Crystal; Space group; Method; Calculated bandgap energy [eV]
Sr2AsCl; R-3m, rhombohedral; HSE06; 2.00
TlSCN; Pbcm; HSE06; 2.44